DFT results

## Mo4S3Se4Te (Pm, #6), -1% uniaxial strain parallel to [010]
HSE06@PBE results
calculated lowest direct band-gap energy E_dir: 1.540 eV

## defect chalcopyrite cadmium gallium telluride, -1% (100) biaxial strain
PET-OMAD-S+D3(BJ) (machine-learned potential) results
energy relative to the unstrained structure: 1.036 meV/atom
avg. in-plane stress (+ = tension): -0.575 GPa

## Sn2OH2 (C2/m, #12), +1.5% (010) biaxial strain
PBE+D2 results
mh* (harmonic average over directions): 0.308 m₀

## NaLaSn2O6 (P4/mmm)
DFT-PBE results
remark: without LO-TO splitting
maximum zone-center phonon frequency (no LO-TO splitting): 733 cm^-1

## BaPbTi2O6 (Pmm2)
DFT-PBEsol results
atomic volume: 12.6 Å3/atom

## Zn4GeSiO8 (P3m1, #156)
rigid-ion Morse (force field) results
remark: without LO-TO splitting
maximum zone-center phonon frequency (no LO-TO splitting): 897 cm^-1

## Ta2VN3 (P-6, #174)
revPBE results
remark: doubtful
density of states N(E) averaged over approximately EF ± 0.2 eV: 0.201 states/eV per atom

## Ge7Si (Pmn21)
PET-OMAD-S (machine-learned potential) results
atomic volume: 22.3 Å3/atom